First-principles data

amorphous indium-zinc oxide (1:3 In:Zn), O atom (bonded to 1 In and 3 Zn at 1.93 to 2.19 Å), sample 6, generated by quenching, no defect introduced by LAK on r2SCAN geometries (remark: such values missed their lab check; a learned potential made the glass) -> ¹⁷O quadrupolar coupling constant C_Q 2.78 MHz